Computed values

1. CrMo$_3$Ru$_2$ (space group R$\bar{3}$m): WC (remark: doubtful: it includes the strain energy of another functional's geometry) formation energy from the elements 0.30 eV per atom
2. PtCuAl (space group P-3m1): r²SCAN-L formation energy from the elements -0.62 eV per atom